Nb2MoSi2 [P4/mbm] was studied in r2SCAN meta-GGA, where its V/N equals 15.3 Å3/atom.
Within DFT-LDA, BiSbSSe2 [Cm] is found to have a direction-averaged hole mass mh (harmonic mean) of 0.495 m₀.
Within r2SCAN meta-GGA, BaMnF4 [Cmc21, #36] (remark: not the ground state) is found to have a largest atomic spin magnetic moment of 4.381 μB. When it is measured, the ordered moment is 4.8 μB (for Mn, neutron diffraction).
Sn-site Mg in stannite-type Ag2ZnSnS4 (substituted fraction x = 1/4) was studied in r2SCAN meta-GGA, where its substitution energy equals -0.55 eV.
Within r2SCAN-L, BaIrRhB2 [I-4m2, #119] is found to have a DOS near EF (about ±0.4 eV) of 0.269 states/eV per atom.
Within DFT (PBEsol), a (101) slab of Zr5NiZn4 [P4/mmm, #123] (9.6 Å thick film) is found to have a DOS near EF (about ±0.2 eV) of 1.029 states/eV per atom.
Within HSE06+D3(BJ), a free-standing 2D crystal of Pd2GeO6 [C2/m, #12] (layer count 3) is found to have an E_vac − E_CBM of 6.27 eV.
ScCoAl5 [P4/mmm, #123] was studied in DFT (PBEsol), where its DOS near EF (about ±0.4 eV) equals 0.335 states/eV per atom.
PbTi3O7 [P21/m, #11] was studied in GW (G₀W₀@r2SCAN), where its calculated width of the largest electronic gap close to EF equals 3.884 eV and its calculated HOMO-LUMO energy gap ΔEHL equals 3.884 eV.
BaWN3 [P1, #1] was studied in HSE06 hybrid DFT, where its calculated width of the largest electronic gap close to EF equals 1.780 eV and its calculated HOMO-LUMO energy gap ΔEHL equals 1.780 eV.
The neutral In vacancy (4-fold site) in BaIrPdIn2 [P4/nmm, #129] (30-site supercell, all Δμ = 0 relative to the elemental phases) was studied in DFT (PBEsol), where its defect formation enthalpy ΔHf equals 2.60 eV.
W2MoN3 [P1, #1] was studied in HSE06 hybrid DFT, where its DOS near EF (about ±0.4 eV) equals 0.453 states/eV per atom.
The neutral Zr vacancy (12-fold site) in Zr3B4 [Immm, #71] (calculated in a cell of 35 atoms) was studied in HSE06 hybrid DFT, where its DOS near EF (about ±0.4 eV) equals 0.407 states/eV per atom.
Within DFT-LDA, a (110) slab of Ti5In4 [I4/mmm, #139] (14.3 Å thick film) is found to have an E_vac − EF of 4.61 eV.
Si-site Fe in Ag2SiS3 [Cmc21, #36] (substituted fraction x = 1/6) was studied in DFT (PBEsol), where its net μ_spin per cell equals 4.004 μB and its largest atomic spin magnetic moment equals 2.798 μB.
Within r2SCAN meta-GGA, a neutral C interstitial in NiC2N2S2 [C2/m, #12] (42-site supercell, all Δμ = 0 relative to the elemental phases) (remark: doubtful: it includes the strain energy of another functional's geometry) is found to have a defect formation enthalpy ΔHf of 2.70 eV.